First-principles data

DD-r2SCAN gives Zn replacing Si (ZnSi) in 3C-SiC (lowest-energy configuration for each charge state) (remark: not checked against measurements) a trap level E$_t$ − E$_v$ (0/-) of 0.97 eV, a shift per unit pressure of the (0/-1) defect level measured from the valence band edge, E$_T$ − E$_V$ of 2 meV/GPa and a pressure derivative of the (0/-1) level depth below the conduction-band minimum of -4 meV/GPa. DFT (r2SCAN) predicts that a C interstitial defect (C$_\text{i}$) in β-Si$_3$N$_4$ (P6$_3$/m) (total magnetic moment 1 μB for q = +3 and 0 μB for q = +2, metastable configuration at q = +2) (remark: this method missed its lab check) has a trap level E$_t$ − E$_v$ (3+/2+) of 0.01 eV and a trap depth E$_c$ − E$_t$ (3+/2+) of 4.98 eV. hybrid DFT (HSE06) gives a Si interstitial defect (Si$_\text{i}$) in ordered Hf$_{0.5}$Zr$_{0.5}$O$_2$ (Cmmm) (remark: a lower state may be missing; the host's gap may be too narrow; this method missed its lab check) a trap level E$_t$ − E$_v$ (4+/2+) of 4.20 eV and a trap depth E$_c$ − E$_t$ (4+/2+) of 1.11 eV. dielectric-dependent range-separated hybrid r2SCAN gives In-for-Sn substitution in suspended single-layer SnS with puckered (phosphorene-like) structure (remark: such values missed their lab check) a trap level E$_t$ − E$_v$ (+/-) of 1.44 eV, a trap depth E$_c$ − E$_t$ (+/-) of 1.64 eV and a (+1/-1) charge transition level relative to the vacuum level of -4.23 eV. r2SCAN+rVV10 with spin–orbit coupling gives Se-substitutional H in freestanding ML 2H-WSe$_2$ (remark: such values missed their lab check) a trap level E$_t$ − E$_v$ (+/0) of 0.16 eV, a trap depth E$_c$ − E$_t$ (+/0) of 1.25 eV, a (+1/0) charge transition level relative to the vacuum level of -4.93 eV, a trap level E$_t$ − E$_v$ (0/-) of 1.14 eV, a trap depth E$_c$ − E$_t$ (0/-) of 0.27 eV and a (0/-1) charge transition level relative to the vacuum level of -3.95 eV. hybrid DFT (HSE06) predicts that Ta replacing Mo (TaMo) in 2H-MoSe$_2$ (remark: spin-orbit coupling matters here, and is left out; may be too deep; less sure for a partly filled d or f shell; this method missed its lab check) has a trap level E$_t$ − E$_v$ (0/-) of 0.17 eV and a trap depth E$_c$ − E$_t$ (0/-) of 1.24 eV. hybrid DFT (HSE06) gives Nb replacing In (NbIn) in InAs (remark: spin-orbit coupling matters here, and is left out; less sure for a partly filled d or f shell; this method missed its lab check) a trap level E$_t$ − E$_v$ (+/0) of 0.35 eV and a trap depth E$_c$ − E$_t$ (+/0) of 0.08 eV. DFT (r2SCAN) predicts that Cu on C's site in C (Fd-3m) (net spin 2 μB at charge -1 and 1 μB at charge -2) (remark: this method missed its lab check) has a trap level E$_t$ − E$_v$ (-/2-) of 3.56 eV and a trap depth E$_c$ − E$_t$ (-/2-) of 0.80 eV. hybrid DFT (HSE06) predicts that Mo replacing Ga (MoGa) in monoclinic Ga$_2$O$_3$ (Wyckoff position 4i, 4-fold coordinated by O, average bond length 1.85 Å) (remark: less sure for a partly filled d or f shell; the host's gap may be too narrow) has a trap level E$_t$ − E$_v$ (3+/2+) of 1.70 eV, a trap depth E$_c$ − E$_t$ (3+/2+) of 2.53 eV, a trap level E$_t$ − E$_v$ (2+/+) of 2.68 eV and a trap depth E$_c$ − E$_t$ (2+/+) of 1.55 eV. r2SCAN with HSE06 band edges gives Ta replacing Be (TaBe) in wurtzite BeO (P6$_3$mc) (remark: spin-orbit coupling matters here, and is left out; less sure for a partly filled d or f shell; the host's gap may be too narrow) a trap level E$_t$ − E$_v$ (+/0) of 6.82 eV, a trap depth E$_c$ − E$_t$ (+/0) of 2.74 eV, a trap level E$_t$ − E$_v$ (0/-) of 7.57 eV and a trap depth E$_c$ − E$_t$ (0/-) of 1.99 eV. hybrid DFT (HSE06) predicts that H replacing As (HAs) in AlAs has a trap level E$_t$ − E$_v$ (2+/0) of 0.90 eV and a trap depth E$_c$ − E$_t$ (2+/0) of 1.19 eV. hybrid DFT (HSE06) gives interstitial B in YAG (Y3Al5O12) (Ia-3d) (remark: a lower state may be missing; the host's gap may be too narrow; this method missed its lab check) a trap level E$_t$ − E$_v$ (3+/+) of 4.61 eV and a trap depth E$_c$ − E$_t$ (3+/+) of 1.68 eV. DD-RSH-CAM gives Ru replacing Cd (RuCd) in wurtzite CdSe (remark: spin-orbit coupling matters here, and is left out; less sure for a partly filled d or f shell) a trap level E$_t$ − E$_v$ (+/0) of 0.71 eV and a trap depth E$_c$ − E$_t$ (+/0) of 1.39 eV. r2SCAN with HSE06 band edges predicts that Mo replacing Ta (MoTa) in ferroelectric LiTaO$_3$ (remark: less sure for a partly filled d or f shell; a charge may not be stable; the host's gap is unsure) has a trap level E$_t$ − E$_v$ (+/0) of 3.59 eV, a trap depth E$_c$ − E$_t$ (+/0) of 1.85 eV, a trap level E$_t$ − E$_v$ (0/-) of 3.83 eV and a trap depth E$_c$ − E$_t$ (0/-) of 1.61 eV. DD-r2SCAN predicts that F on O's site next to interstitial H in HfO2 (Pca21) (in its lowest form at each charge) (remark: the pair may not be bound; not checked against measurements) has a trap level E$_t$ − E$_v$ (2+/0) of 4.21 eV, a shift per unit pressure of the (+2/0) defect level measured from the valence band edge, E$_T$ − E$_V$ of 0 meV/GPa and a pressure derivative of the (+2/0) level depth below the conduction-band minimum of 11 meV/GPa. hybrid DFT (HSE06) gives B_S point defect in suspended monolayer 1T-HfS$_2$ (remark: such values missed their lab check) a trap level E$_t$ − E$_v$ (2+/+) of 0.77 eV, a trap depth E$_c$ − E$_t$ (2+/+) of 1.41 eV and a (+2/+1) charge transition level relative to the vacuum level of -6.29 eV. r2SCAN+rVV10 with HSE06 band edges gives a W interstitial defect (W$_\text{i}$) in InP (remark: a lower state may be missing; spin-orbit coupling matters here, and is left out; less sure for a partly filled d or f shell) a trap level E$_t$ − E$_v$ (2+/+) of 0.86 eV and a trap depth E$_c$ − E$_t$ (2+/+) of 0.55 eV. HISS gives the vacancy–F complex (V$_\text{Ge}$–F$_\text{i}$) in zinc blende Si$_{0.5}$Ge$_{0.5}$ (atomically ordered alloy, net magnetization 0 μB/cell (q = +1), 1 μB/cell (q = 0)) (remark: the same atoms are lower as another defect; one charge is never the lowest (negative U); this method missed its lab check) a trap level E$_t$ − E$_v$ (+/0) of 0.25 eV and a trap depth E$_c$ − E$_t$ (+/0) of 1.11 eV. r2SCAN with HSE06 band edges predicts that Fe on Cu's site in Cu2O (Pn-3m) (remark: spin-orbit coupling matters here, and is left out; less sure for a partly filled d or f shell; this method missed its lab check) has a trap level E$_t$ − E$_v$ (+/0) of 1.07 eV and a trap depth E$_c$ − E$_t$ (+/0) of 0.96 eV. DD-RSH-CAM gives As replacing Hf (AsHf) in zircon-type HfSiO$_4$ (remark: a charge may not be stable; this method missed its lab check) a trap level E$_t$ − E$_v$ (+/0) of 3.02 eV, a trap depth E$_c$ − E$_t$ (+/0) of 5.85 eV, a trap level E$_t$ − E$_v$ (0/-) of 3.09 eV and a trap depth E$_c$ − E$_t$ (0/-) of 5.78 eV. dielectric-dependent range-separated hybrid r2SCAN gives B on S's site in free-standing monolayer 2H-WS2 (remark: such values missed their lab check) a trap level E$_t$ − E$_v$ (+/0) of 0.20 eV, a trap depth E$_c$ − E$_t$ (+/0) of 2.73 eV, a (+1/0) charge transition level relative to the vacuum level of -6.23 eV, a trap level E$_t$ − E$_v$ (0/-) of 1.18 eV, a trap depth E$_c$ − E$_t$ (0/-) of 1.75 eV and a (0/-1) charge transition level relative to the vacuum level of -5.25 eV. DFT (r2SCAN) predicts that oxygen interstitial (O_i) in amorphous Ga-Zn oxide with Ga:Zn = 2:1 (site whose q = 0 relaxed structure is a peroxide, cation distances 1.94 Å (Ga) and 1.96 Å (Ga) for one O, 1.89 Å (Ga) and 2.33 Å (Zn) for the other) (remark: a learned potential made the glass; not checked against measurements, and a related check on crystals missed; one site in one model) has a trap level E$_t$ − E$_v$ (0/2-) of 0.14 eV. DD-RSH-CAM + a hydrogenic model with r2SCAN's band mass predicts that interstitial Na in zinc-blende InSb (F-43m) (remark: an unsure finite-size correction; a lower state may be missing; spin-orbit coupling matters here, and is left out; this method missed its lab check) has a trap level E$_t$ − E$_v$ (+/0) of 0.44 eV and a trap depth E$_c$ − E$_t$ (+/0) of 0.00 eV. hybrid DFT (HSE06) predicts that the F–vacancy complex (FO–VO) in cubic Sc$_2$O$_3$ (lowest-energy configuration for each charge state) (remark: its two charges lie on unlike sites or axes; not checked against measurements) has a trap level E$_t$ − E$_v$ (0/-) of 5.45 eV, a shift per unit pressure of the (0/-1) defect level measured from the valence band edge, E$_T$ − E$_V$ of 21 meV/GPa and a pressure derivative of the (0/-1) level depth below the conduction-band minimum of -13 meV/GPa. DFT (r2SCAN) gives S replacing O (SO) in α-Al$_2$O$_3$ (total spin moment of 1 μB in the +1 charge state and 0 μB in the 0 charge state) (remark: one charge is never the lowest (negative U); this method missed its lab check) a trap level E$_t$ − E$_v$ (+/0) of 1.10 eV and a trap depth E$_c$ − E$_t$ (+/0) of 6.05 eV. r2SCAN+rVV10 with HSE06 band edges gives a W interstitial defect (W$_\text{i}$) in As$_2$Se$_3$ (C2/m) (remark: a lower state may be missing; spin-orbit coupling matters here, and is left out; less sure for a partly filled d or f shell; this method missed its lab check) a trap level E$_t$ − E$_v$ (4+/2+) of 0.51 eV, a trap depth E$_c$ − E$_t$ (4+/2+) of 0.55 eV, a trap level E$_t$ − E$_v$ (2+/0) of 0.58 eV and a trap depth E$_c$ − E$_t$ (2+/0) of 0.48 eV. r2SCAN with HSE06 band edges predicts that Si replacing O (SiO) in trigonal LiNbO$_3$ (remark: an unsure finite-size correction; the host's gap is unsure) has a trap level E$_t$ − E$_v$ (6+/4+) of 3.88 eV and a trap depth E$_c$ − E$_t$ (6+/4+) of 1.16 eV. hybrid DFT (HSE06) predicts that a Si monovacancy (VSi) in low quartz (SiO$_2$) (total magnetic moment 0 μB for q = 0 and 1 μB for q = -1, metastable configuration at q = 0) (remark: may be a broken-symmetry spin state; one charge is never the lowest (negative U)) has a trap level E$_t$ − E$_v$ (0/-) of 3.33 eV and a trap depth E$_c$ − E$_t$ (0/-) of 4.50 eV. hybrid DFT (HSE06) gives a vacancy of O in Si2N2O (Cmc21) (net spin 0 μB at charge 0 and 1 μB at charge -1) a trap level E$_t$ − E$_v$ (0/-) of 5.73 eV and a trap depth E$_c$ − E$_t$ (0/-) of 0.87 eV. DFT (r2SCAN) gives Li on Ga's site next to a vacancy of N in wurtzite GaN (P63mc) (in its lowest form at each charge) (remark: its two charges lie on unlike sites or axes; not checked against measurements) a trap level E$_t$ − E$_v$ (+/-) of 0.70 eV, a shift per unit pressure of the (+1/-1) defect level measured from the valence band edge, E$_T$ − E$_V$ of -34 meV/GPa and a pressure derivative of the (+1/-1) level depth below the conduction-band minimum of 70 meV/GPa. DD-RSH-CAM gives Ni replacing Zr (NiZr) in t-ZrO$_2$ (remark: less sure for a partly filled d or f shell; this method missed its lab check) a trap level E$_t$ − E$_v$ (5+/3+) of 1.46 eV, a trap depth E$_c$ − E$_t$ (5+/3+) of 5.20 eV, a trap level E$_t$ − E$_v$ (3+/-) of 2.16 eV, a trap depth E$_c$ − E$_t$ (3+/-) of 4.50 eV, a trap level E$_t$ − E$_v$ (-/2-) of 2.24 eV and a trap depth E$_c$ − E$_t$ (-/2-) of 4.42 eV. r2SCAN+rVV10 gives substitutional Cl on the Te site in freestanding GaTe monolayer (remark: such values missed their lab check) a trap level E$_t$ − E$_v$ (+/0) of 1.21 eV, a trap depth E$_c$ − E$_t$ (+/0) of 0.64 eV, a (+1/0) charge transition level relative to the vacuum level of -4.33 eV, a trap level E$_t$ − E$_v$ (0/-) of 1.48 eV, a trap depth E$_c$ − E$_t$ (0/-) of 0.37 eV and a (0/-1) charge transition level relative to the vacuum level of -4.06 eV.